Calculations on substitutional vanadium in diamond-cubic germanium (at the measured lattice, charge -1, spin 1, about Td symmetry, nucleus: Ge with 4 Ge at 2.44 to 2.45 Å, 4.02 Å from the atom with the most spin, mean of 12 alike) with HSE06 hybrid DFT (remark: the isotropic part lacks core polarization) yield a smallest-magnitude principal value of the ⁷³Ge hyperfine tensor of -2.48 MHz, a germanium-73 hyperfine tensor eigenvalue with the middle absolute value of -2.52 MHz and a principal component of A(⁷³Ge) with the largest absolute value of -2.69 MHz.